Task: estimate the PBE+U result for the rubidium chromium molybdenum oxide Rb2CrMo3O12 (No. 166).
Answer: magnetic moment 0.11 μB/atom

Task: estimate the HSE result for PbO-type iron(II) telluride.
Answer: magnetic moment 1.45 μB/atom

Task: estimate the LDA+SOC result for Ta2Mo3Co3 (Amm2).
Answer: calculated E_gap 0.00 eV

Q: What does GGA-PBEsol give for the hafnium aluminum carbide Hf5Al2C3 (No. 166) (remark: doubtful: it includes the strain energy of another functional's geometry)?
A: The ΔH_f is -0.81 eV atom⁻¹.

Task: estimate the optB86b-vdW result for Ni2GeSi (No. 11).
Answer: average DOS within approximately ±0.2 eV of the Fermi level 0.281 states/eV per atom

Q: What does GGA-PBE give for GaAlPSb (No. 156) (remark: doubtful: the gap is so narrow that the bands may be inverted)?
A: The harmonic mean of the directional hole effective masses is 0.155 m0.

Q: What does GGA-PBEsol give for the tantalum niobium carbide TaNbC2 (No. 187) (+1.6% biaxial strain in the (0001) plane, other dimensions held)?
A: The average DOS within approximately ±0.2 eV of the Fermi level is 0.438 states/eV per atom, the ⟨v_F⟩ is 6.215 10⁵ m/s, the energy relative to the unstrained structure is 11.17 meV/atom and the ⟨σ_∥⟩ (tension positive) is 9.079 GPa.

Task: estimate the optB88-vdW result for the titanium aluminum carbide TiAl3C3 (No. 194).
Answer: average DOS within approximately ±0.4 eV of the Fermi level 0.234 states/eV per atom

Q: What does LDA give for the tantalum niobium carbide Ta4NbC5 (No. 12)?
A: The average DOS within approximately ±0.2 eV of the Fermi level is 0.323 states/eV per atom.

Q: What does r2SCAN+rVV10 give for Pt2GePb (No. 31)?
A: The average DOS within approximately ±0.2 eV of the Fermi level is 0.352 states/eV per atom.

Task: estimate the HSEsol result for the gallium aluminum nitride GaAlN2 (No. 26).
Answer: calculated E_gap 4.12 eV

Q: What does GGA-PBEsol give for the Hf-Au compound Hf2Au (No. 139) (+1.5% biaxial strain in the (001) plane)?
A: The strain perpendicular to the (001) plane is -1.986 %.